DFT results

When CdBeS2 (space group Pna21) is calculated with r2SCAN, the density is 4.03 g/cm³, the energy above competing phases is 31 meV/atom and the cohesive energy is 3.68 eV/atom.

We ran r2SCAN on Y2RhGe (space group No. 38) and found that its density is 6.61 g/cm³, its energy above competing phases is 45 meV/atom, its cohesive energy is 5.31 eV/atom and its states at Fermi level is 0.63 per eV per atom.

We ran r2SCAN on orthorhombic zinc tin nitride (space group No. 33) and found that its density is 6.54 g/cm³, its energy above competing phases is -71 meV/atom and its cohesive energy is 3.67 eV/atom.

We ran r2SCAN+rVV10 on BaBi3 (space group No. 221) and found that its density is 9.49 g/cm³, its energy above competing phases is 48 meV/atom, its cohesive energy is 3.01 eV/atom and its states at Fermi level is 0.51 per eV per atom.

When Zr2Ir (space group No. 140) is calculated with r2SCAN, the density is 10.19 g/cm³, the energy above competing phases is 33 meV/atom, the cohesive energy is 6.89 eV/atom and the states at Fermi level is 0.97 per eV per atom.

When Sr11In3Ga4 (space group No. 225) is calculated with PBEsol, the density is 4.20 g/cm³, the energy above competing phases is -4 meV/atom and the states at Fermi level is 0.74 per eV per atom.

We ran r2SCAN+rVV10 on KCu2TaSe4 (space group No. 40) and found that its density is 5.44 g/cm³, its energy above competing phases is -2 meV/atom and its cohesive energy is 4.37 eV/atom.

When Mg2Ni3Si (space group R-3m) is calculated with r2SCAN, the density is 5.41 g/cm³, the energy above competing phases is -35 meV/atom, the cohesive energy is 4.12 eV/atom and the states at Fermi level is 0.37 per eV per atom.

When Li2CuO2 (space group Immm) is calculated with r2SCAN, the density is 3.75 g/cm³ and the cohesive energy is 4.10 eV/atom. In the lab, it shows a density of 3.68 g/cm³ (single crystal, X-ray diffraction).

When Ti2Ge (space group No. 189) is calculated with r2SCAN, the density is 5.74 g/cm³, the energy above competing phases is -4 meV/atom, the cohesive energy is 5.09 eV/atom and the states at Fermi level is 0.54 per eV per atom.

When WMo3 (space group Fm-3m) is calculated with r2SCAN, the density is 12.47 g/cm³, the energy above competing phases is 1 meV/atom, the cohesive energy is 6.22 eV/atom and the states at Fermi level is 0.53 per eV per atom.

We ran r2SCAN on Pb2HfZrO6 (space group No. 146) and found that its density is 9.01 g/cm³, its energy above competing phases is 24 meV/atom and its cohesive energy is 6.21 eV/atom.

When CuGePS (space group No. 160) is calculated with r2SCAN+rVV10, the density is 4.47 g/cm³, the energy above competing phases is -13 meV/atom and the cohesive energy is 4.00 eV/atom.

We ran r2SCAN+rVV10 on MgHgSi2P4 (space group I-4) and found that its density is 4.04 g/cm³, its energy above competing phases is 1 meV/atom and its cohesive energy is 3.62 eV/atom.

We ran r2SCAN on Ta2CrB6 (space group No. 191) and found that its density is 10.10 g/cm³, its energy above competing phases is 35 meV/atom, its cohesive energy is 6.88 eV/atom and its states at Fermi level is 0.20 per eV per atom.

When PtSc2O4 (space group No. 139) is calculated with r2SCAN, the density is 7.11 g/cm³, the energy above competing phases is 421 meV/atom and the states at Fermi level is 0.17 per eV per atom.

When MgNbFe4 (space group No. 216) is calculated with r2SCAN, the density is 6.98 g/cm³, the energy above competing phases is 41 meV/atom, the cohesive energy is 4.44 eV/atom and the states at Fermi level is 0.33 per eV per atom.

When EuGd2Te4 (space group No. 62) is calculated with r2SCAN, the density is 6.67 g/cm³, the energy above competing phases is 13 meV/atom and the cohesive energy is 4.49 eV/atom.

When Ta9O21(PO4) (space group I-4) is calculated with r2SCAN, the density is 7.32 g/cm³, the energy above competing phases is -10 meV/atom and the cohesive energy is 7.22 eV/atom.

We ran HSE06 on Hg4CdTeSe4 (space group No. 119) and found that its density is 7.39 g/cm³ and its energy above competing phases is 9 meV/atom.

We ran rev-vdW-DF2 on NaBaBO3 (space group No. 12) and found that its density is 4.50 g/cm³ and its energy above competing phases is -34 meV/atom.

When MgAl2S4 (space group Pnma) is calculated with r2SCAN+rVV10, the density is 2.57 g/cm³, the energy above competing phases is -28 meV/atom and the cohesive energy is 4.50 eV/atom.

When Nb4SnC2 (space group No. 63) is calculated with r2SCAN, the density is 8.18 g/cm³, the energy above competing phases is 110 meV/atom, the cohesive energy is 6.74 eV/atom and the states at Fermi level is 0.50 per eV per atom.

We ran r2SCAN on rubidium hexachloroplumbate (Rb2PbCl6) (space group No. 225) and found that its density is 3.60 g/cm³, its energy above competing phases is -46 meV/atom and its cohesive energy is 2.91 eV/atom.

When VCo4Ga3 (space group I4/mmm) is calculated with r2SCAN, the density is 8.77 g/cm³, the energy above competing phases is 5 meV/atom, the cohesive energy is 4.26 eV/atom and the states at Fermi level is 0.48 per eV per atom.

We ran PBEsol on V4W3Al (space group No. 47) and found that its density is 11.49 g/cm³, its energy above competing phases is 13 meV/atom and its states at Fermi level is 0.67 per eV per atom.

When Sm3Mg4Ge4 (space group No. 71) (non-spin-polarized) is calculated with r2SCAN, the density is 5.66 g/cm³ and the states at Fermi level is 0.447 per eV per atom.

We ran r2SCAN on Ca3Ga2Sn2 (space group No. 71) and found that its density is 4.32 g/cm³, its energy above competing phases is 10 meV/atom, its cohesive energy is 3.31 eV/atom and its states at Fermi level is 0.25 per eV per atom.

When Cd4O3S (space group No. 121) is calculated with r2SCAN, the density is 6.07 g/cm³, the energy above competing phases is 96 meV/atom and the cohesive energy is 3.00 eV/atom.

We ran r2SCAN on Sc4AsS3 (space group R-3m) and found that its density is 3.96 g/cm³, its energy above competing phases is 14 meV/atom, its cohesive energy is 5.47 eV/atom and its states at Fermi level is 0.45 per eV per atom.

We ran r2SCAN on ZnMnCr4S8 (space group No. 216) and found that its density is 3.83 g/cm³ and its cohesive energy is 4.11 eV/atom.

We ran r2SCAN+rVV10 on Tl3ScSe3 (space group No. 11) and found that its density is 7.35 g/cm³, its energy above competing phases is 5 meV/atom and its cohesive energy is 3.78 eV/atom.